Simulation summary

Crystal; Symmetry; Case; Functional; Remark; Resonance frequency for phonon scattering [THz]
C; Fd-3m; W on C's site, neutral, 2 unpaired electrons; HSE06 (partly with r²SCAN force constants) + T-matrix; "not checked against measurements; leaves out scattering by the defect's spin or reorientation; from a small supercell, whose images affect the defect strongly"; 4.3
3C-SiC; F-43m; Cl on C's site, charge +1; r²SCAN + T-matrix; "not checked against measurements; the defect's scattering is probably a little low; a weak resonance can come from the cell's size"; 5.5